DFT results

formula; space group; system; method; remark; surface formation energy [J m-2]
Y5ScCu4; P4/mmm; (110) surface, 9.7 Å film; PET-OMat-S (machine-learned potential); -; 0.86
Sc4In2O; I4/mmm; (001) surface, 22.6 Å film; HSE06; doubtful: it includes the strain energy of another functional's geometry; 0.78
InZnPt(1 1 0) surface; F-43m; film 8.7 angstroms in thickness; HSE06; doubtful: it includes the strain energy of another functional's geometry; 0.93
GaIr3Sc2(10-10) surface; P-3m1; film 7.6 angstroms in thickness; rev-vdW-DF2; doubtful: it includes the strain energy of another functional's geometry; 2.34
Cu6ZrHf(11-20) surface; R-3; film 11.1 angstroms in thickness; vdW-DF3-opt2; doubtful: it includes the strain energy of another functional's geometry; 1.93
Zn2Lu(1 1 0) surface; Imma; film 9.1 angstroms in thickness; r²SCAN; -; 1.58
W5Ta4(10-10) surface; P-3m1; film 3.9 angstroms in thickness; HSE06; doubtful: it includes the strain energy of another functional's geometry; 3.53
BiRu2Sc(1 1 0) surface; Fm-3m; film 4.5 angstroms in thickness; mBEEF; doubtful: it includes the strain energy of another functional's geometry; 1.47
CoNi2Cu; R-3m; (11-20) surface, 3.7 Å film; r2SCAN+rVV10; -; 2.63
CuKTe(11-20) surface; P63/mmc; film 8.8 angstroms in thickness; PBEsol; -; 0.40
AuMn2Zr3(1 1 0) surface; P4/mmm; film 6.7 angstroms in thickness; PBEsol; -; 1.90
ZrTe2(1 0 0) surface; C2/m; film 9.5 angstroms in thickness; PBEsol; -; 0.56
half-Heusler IrTaGe(1 1 0) surface; -; film 12.6 angstroms in thickness; r2SCAN+D3(BJ); -; 2.95
MnRh3Pt; P21/m; (010) surface, 7.6 Å film; PET-OMat-S (machine-learned potential); not the ground state; 2.33
Fe2Ru2V3(0001) surface; R-3m; film 5.9 angstroms in thickness; PBEsol; doubtful; 3.06
HfTa4Si3; I4/mcm; (101) surface, 11.3 Å film; WC; doubtful: it includes the strain energy of another functional's geometry; 2.29